Calculations on a C<sub>i</sub> center in rhombohedral lanthanum aluminium oxide (R-3c, no. 167) (in the lowest form on its migration path) with GGA-PBEsol (remark: rough, as the host's stress is far from linear; a rival form or path lies close; not checked against measurements) yield a P<sub>min</sub> (q = -2, E<sub>F</sub> at VBM), lowest principal value of the elastic dipole tensor P<sub>ij</sub> (P > 0 for expansion) of 11.1 eV, an intermediate principal component of the defect elastic dipole in charge state -2, Fermi energy at the valence-band maximum, positive for a defect that expands the host of 24.8 eV and a maximum eigenvalue of the elastic dipole tensor P<sub>ij</sub> for q = -2 and E<sub>F</sub> = E<sub>VBM</sub> (positive = expansive) of 30.8 eV.
With r²SCAN, we obtain for an O atom (bonded to 3 In and 1 Zn; 3.17 Å from the defect) at an O vacancy holding one H (charge -1; as H on metal; the missing O was bonded to 2 In and 2 Zn; nearest metals Zn at 2.1 Å, Zn at 2.2 Å, In at 2.5 Å, In at 2.5 Å and In at 3.2 Å) in a-InZnO (In:Zn = 2:1) (remark: such values missed their lab check; a learned potential made the glass; the structure isn't a minimum in HSE06; it may ionize in a larger cell; metals trap two of the electrons, and in HSE06 such forms are almost never as stable as charge +1; includes a lasting rearrangement of the glass) an oxygen-17 quadrupolar coupling C_Q of 2.28 MHz and a quadrupolar asymmetry parameter η<sub>Q</sub> of 0.51.
With GGA-PBEsol, we obtain for a single Al adatom on bare rutile TiO2(110) (remark: the same calculation in r2SCAN+rVV10 missed its lab check on barriers; the adatom is metastable, as it's lower once it enters or rearranges the surface; depends on the slab's thickness) an E<sub>a</sub> for hopping along the fast-diffusion direction of 0.697 eV and a ΔE<sub>hop</sub>, second easiest direction of 1.979 eV.
Calculations on Al on Sn's site next to Al on Sn's site in rutile SnO2 (P42/mnm) (charge -1, spin 1/2, about Cs symmetry, nucleus: Sn with 6 O at 2.06 to 2.09 Å, 4.67 Å from the atom with the most spin) with r2SCAN on HSE06 geometries (remark: the isotropic part lacks core polarization) yield an isotropic ¹¹⁹Sn hyperfine coupling constant A<sub>iso</sub> of 26.5 MHz and an anisotropic ¹¹⁹Sn hyperfine coupling constant b (A∥ = a + 2b) of 0.57 MHz.
Calculations on RuCl2(CO)3* dissociation into RuCl2(CO)2* and CO* on Si-precovered Ru(0001) (11.8 Si/nm²) (surface cell area 1.02 nm²) with RPBE//rev-vdW-DF2 (remark: the layer has a lower arrangement that the search missed; the barrier may be too high, as the path starts above the reactants' lowest state; the surface itself rearranges; the layer rearranges into a lower form than its reference) yield a transition-state energy referenced to the vapor-phase reactant of -0.81 eV and a transition-state destabilisation relative to the clean surface, both energies referenced to the gas (positive = less stable) of 1.70 eV.
With rev-vdW-DF2, we obtain for a 3-atom indium cluster adsorbed on the hydrogen-passivated 4H-SiC(0001) surface (one H per outermost Si) (lowest form found, unreacted with the surface) (remark: the same calculation in r2SCAN+rVV10 missed its lab check; a cluster changed between flat and heaped in this method) an E<sub>b</sub> = [n E<sub>adatom</sub>/slab − E<sub>cluster</sub>/slab − (n − 1) E<sub>slab</sub>]/n of 0.70 eV, an energy cost of splitting off one atom as an isolated adatom of 1.09 eV and an energy released per atom on forming the adsorbed cluster from free gas-phase atoms (positive if exothermic) of 1.11 eV.
With r²SCAN, we obtain for an added Ir atom in ZrB2 (P6/mmm) (having taken the site of one B, which it pushed off) a μ(Ir) of 0 Bohr magnetons, a relaxation volume of 29.6 Å3, a d<sub>min</sub>(Ir-B) of 2.05 angstrom and a d<sub>min</sub>(Ir-Zr) of 2.65 angstrom.
Calculations on the reaction CH3CH(CH3)NC(CH2)NCH(CH2)CH2* → CH3C(CH3)NC(CH2)NCH(CH2)CH2* + H* on Ni/Si-terminated NiSi(010) (axes b < a < c) with optB88-vdW//rev-vdW-DF2 (remark: not checked against measurements) yield an energy of reaction with all species adsorbed separately of 0.28 eV.